Q: What does MACE-MPA-0 (machine-learned potential) give for PbSnMgTe₃ (Imm2) (under biaxial strain of +1% in the (100) plane)?
A: The volume is 32.2 Å³ per atom.

Task: estimate the vdW-DF-C09 result for ScY₂Ga₂N₅ (Imm2).
Answer: volume 14.6 Å³ per atom

Q: What does r²SCAN give for MgCdSe2 (I-42d)?
A: The volume is 27.5 Å³ per atom.

Q: What does r²SCAN give for Ba₂SnO₂Se₂ (P2₁/m)?
A: The volume is 24.9 Å³ per atom.